* Si(111):F with a single F on every topmost Si atom, Cl atom (bonded to Si of the surface) of reacted BCl3 (split into BCl2F (with F from the slab, with no bond to the surface) and Cl (on Si)), coverage = 0.87/nm2: r2SCAN ΔSCF on r2SCAN+rVV10 geometries (remark: its lab check passed, but had no case like this; an idealized termination; other products may be lower) E_B(Cl 2p3/2) (adsorbate-free surface E_vac = 0, calibrated to one experimental line) 205.32 eV